Compound & Space group & Functional & Volume [Å³ per atom] \\
\hline
Ni$_5$Co$_2$SiGe$_3$ & P3m1, no. 156 & DFT-r2SCAN & 11.9 \\